First-principles data

ordered AlTa0.5Nb0.5O4 (Cm), neutral missing oxygen atom (site 7 of 8), 36-atom supercell, elemental reference states by DFT-PBEsol => defect formation energy 6.6 eV
InGa3Al2P6 (C2), neutral In-on-Al antisite, 36-atom cell, from the pure elements by hybrid DFT (HSE06) (remark: doubtful: it includes the strain energy of another functional's geometry) => defect formation energy 1.0 eV